Simulation summary

3R-copper gallium oxide / a fit to the RPA's screening (on r2SCAN's bands) / range-separation parameter of the model dielectric function 1.41 Å⁻¹
AlGaCu2O4 in P2/m, monoclinic / a fit to the RPA's screening (on r2SCAN's bands) / range-separation parameter of the model dielectric function 1.41 Å⁻¹
calcium hafnate in R3c, rhombohedral / a fit to the RPA's screening (on r2SCAN's bands) / range-separation parameter of the model dielectric function 1.45 Å⁻¹
Al3GaN4 in P-43m, cubic / a fit to the RPA's screening (on r2SCAN's bands) / range-separation parameter of the model dielectric function 1.40 Å⁻¹
tellurium trioxide in Pnma, orthorhombic / a fit to the RPA's screening (on r2SCAN's bands) / range-separation parameter of the model dielectric function 1.41 Å⁻¹
yttrium scandate in R-3, rhombohedral / a fit to the RPA's screening (on r2SCAN's bands) / range-separation parameter of the model dielectric function 1.44 Å⁻¹